{"compound": "Sc2ZnAl3", "space_group": "Pmm2", "method": "r²SCAN", "density of states within about 0.4 eV of the Fermi level [states/eV per atom]": 0.451}
{"compound": "tetragonal As2Ni7Te", "space_group": "I4/mmm", "system": "zinc-for-nickel substitution (ZnNi) (12-fold site), 7.14% Zn substitution", "method": "LDA", "density of states within about 0.4 eV of the Fermi level [states/eV per atom]": 0.748}
{"compound": "monoclinic AsGa3NP", "space_group": "Cm", "system": "sulfur-for-arsenic substitution (SAs) (site 1 of 2), 1 out of 6", "method": "LDA", "density of states within about 0.4 eV of the Fermi level [states/eV per atom]": 0.093}
{"compound": "trigonal Ca2Cu2Mg", "space_group": "P-3m1", "system": "neutral nitrogen interstitial (N_i), supercell size: 30 atoms", "method": "optB88-vdW", "density of states within about 0.4 eV of the Fermi level [states/eV per atom]": 0.566}
{"compound": "tetragonal AgSiSr", "space_group": "I-4m2", "method": "GGA-PBEsol", "density of states within about 0.4 eV of the Fermi level [states/eV per atom]": 0.540}
{"compound": "tetragonal Br2Ca3Cu2O4", "space_group": "I4/mmm", "system": "neutral calcium self-interstitial (Ca_i), supercell size: 33 atoms", "method": "LDA", "density of states within about 0.4 eV of the Fermi level [states/eV per atom]": 0.121}
{"compound": "rhombohedral Hf2RhTi3", "space_group": "R-3m", "method": "LDA", "density of states within about 0.4 eV of the Fermi level [states/eV per atom]": 1.254}
{"compound": "tetragonal Al2AuCaPt", "space_group": "P4/nmm", "system": "neutral antisite gold on the calcium sublattice (AuCa), supercell size: 30 atoms", "method": "GGA-PBEsol", "density of states within about 0.4 eV of the Fermi level [states/eV per atom]": 0.460}
{"compound": "RhSn2", "space_group": "I4/mcm", "system": "Si substituting for Rh, 1 in 8", "method": "HSE06", "density of states within about 0.4 eV of the Fermi level [states/eV per atom]": 0.338}
{"compound": "hexagonal Ga6Ti", "space_group": "P6_3/mmc", "system": "niobium-for-titanium substitution (NbTi), 1 out of 6", "method": "r²SCAN", "density of states within about 0.4 eV of the Fermi level [states/eV per atom]": 0.383}
{"compound": "MgLa2Au3Ga4", "space_group": "P-4m2", "system": "neutral Ga vacancy (site 2 of 3), 30-atom cell", "method": "HSE06", "density of states within about 0.4 eV of the Fermi level [states/eV per atom]": 0.440}
{"compound": "tetragonal Al4Ca2Pd3Pt", "space_group": "P-4m2", "system": "neutral aluminum vacancy defect (VAl) (site 3 of 3), supercell size: 30 atoms", "method": "HSE06", "density of states within about 0.4 eV of the Fermi level [states/eV per atom]": 0.357}
{"compound": "Ba3Fe2ZnO9", "space_group": "P-3m1", "system": "K substituting for Ba (site 1 of 2), 1 in 6", "method": "OFR2", "density of states within about 0.4 eV of the Fermi level [states/eV per atom]": 0.277, "spin polarisation near the Fermi level [%]": -54.63, "net spin moment of the cell [μB]": 13.26, "largest spin moment on one atom [μB]": 2.327}
{"compound": "monoclinic LaRh3", "space_group": "C2/m", "method": "HSE06", "density of states within about 0.4 eV of the Fermi level [states/eV per atom]": 0.653}
{"compound": "Nb2PtS8Sn", "system": "neutral sulfur vacancy defect (VS) (site 1 of 8) in a sheet, supercell size: 36 atoms", "method": "r²SCAN", "density of states within about 0.4 eV of the Fermi level [states/eV per atom]": 0.307}
{"compound": "trigonal Mo3S5Se3V", "space_group": "P3m1", "system": "neutral selenium self-interstitial (Se_i), supercell size: 36 atoms", "method": "r²SCAN+D3(BJ)", "density of states within about 0.4 eV of the Fermi level [states/eV per atom]": 0.130, "spin polarisation near the Fermi level [%]": -43.08, "net spin moment of the cell [μB]": 2.475, "largest spin moment on one atom [μB]": 0.826}
{"compound": "tetragonal GaMg2Pt9", "space_group": "P4/mmm", "system": "neutral platinum vacancy defect (VPt) (site 1 of 4), supercell size: 24 atoms", "method": "r²SCAN", "density of states within about 0.4 eV of the Fermi level [states/eV per atom]": 0.719}
{"compound": "monoclinic Cu6Pd5Pt", "space_group": "C2/m", "method": "HISS", "density of states within about 0.4 eV of the Fermi level [states/eV per atom]": 0.342}
{"compound": "trigonal AlCNZr3", "space_group": "P-3m1", "system": "tin-for-zirconium substitution (SnZr) (next to 3 C), 1 out of 18", "method": "r²SCAN", "density of states within about 0.4 eV of the Fermi level [states/eV per atom]": 0.367}
{"compound": "Mg2TaPd9", "space_group": "P4/mmm", "system": "neutral N interstitial, 24-atom cell", "method": "GGA-PBEsol", "density of states within about 0.4 eV of the Fermi level [states/eV per atom]": 0.559}
{"compound": "trigonal HfN4Zr7", "space_group": "P3m1", "method": "r²SCAN", "density of states within about 0.4 eV of the Fermi level [states/eV per atom]": 0.703, "shear modulus (Hill average) [GPa]": 56.65, "Young's modulus (Hill average) [GPa]": 151.9, "energy of mixing from Hf2N and Zr2N in the P-3m1 structure [meV/atom]": -0.137, "Poisson's ratio (Hill average)": 0.340, "longitudinal speed of sound in a polycrystal [km/s]": 5.618}
{"compound": "V5GaB2", "space_group": "I4/mcm", "system": "neutral H interstitial, 32-atom cell", "method": "BLYP", "density of states within about 0.4 eV of the Fermi level [states/eV per atom]": 0.593}
{"compound": "B2 AlPd", "space_group": "Pm-3m", "method": "OFR2", "density of states within about 0.4 eV of the Fermi level [states/eV per atom]": 0.322}
{"compound": "cubic CoH6LaSr", "space_group": "F-43m", "system": "neutral lanthanum self-interstitial (La_i), supercell size: 36 atoms", "method": "r²SCAN+SOC", "density of states within about 0.4 eV of the Fermi level [states/eV per atom]": 0.181, "largest spin moment on one atom [μB]": 1.456, "largest orbital moment on one atom, in size [μB]": 0.047}
{"compound": "monoclinic Au2Cu3InSn6", "space_group": "Cm", "system": "neutral tin vacancy defect (VSn) (next to 4 Cu), supercell size: 36 atoms", "method": "r²SCAN+D3(BJ)-ATM", "density of states within about 0.4 eV of the Fermi level [states/eV per atom]": 0.372}
{"compound": "TiNb7", "space_group": "I4/mmm", "system": "Ta substituting for Nb (site 2 of 3), 1 in 28", "method": "GGA-PBEsol", "density of states within about 0.4 eV of the Fermi level [states/eV per atom]": 1.484}
{"compound": "YMnCrSi2", "space_group": "I-4m2", "system": "Lu substituting for Y, 1 in 5", "method": "v2-sregTM", "density of states within about 0.4 eV of the Fermi level [states/eV per atom]": 0.704, "spin polarisation near the Fermi level [%]": 14.92, "net spin moment of the cell [μB]": 2.099, "largest spin moment on one atom [μB]": 2.552}
{"compound": "tetragonal CuNb6Ni", "space_group": "I4/mmm", "method": "HSE06", "density of states within about 0.4 eV of the Fermi level [states/eV per atom]": 0.741}
{"compound": "tetragonal Se2Zr3", "space_group": "I4/mmm", "system": "carbon-for-selenium substitution (CSe), 6.25% C substitution", "method": "GGA-PBEsol", "density of states within about 0.4 eV of the Fermi level [states/eV per atom]": 0.624}
{"compound": "monoclinic Ge5S6", "space_group": "C2/m", "method": "GGA-PBEsol", "density of states within about 0.4 eV of the Fermi level [states/eV per atom]": 0.343}
{"compound": "IrPt3Sb8", "space_group": "R-3", "system": "Bi substituting for Sb (next to 3 Pt and 1 Sb), 12.5% Bi", "method": "r²SCAN", "remark": "doubtful", "density of states within about 0.4 eV of the Fermi level [states/eV per atom]": 0.394}
{"compound": "Sr2As5P", "space_group": "Cm", "method": "GGA-PBEsol", "density of states within about 0.4 eV of the Fermi level [states/eV per atom]": 0.144, "energy of mixing from SrP3 and SrAs3 in the C2/m structure [meV/atom]": 9.635}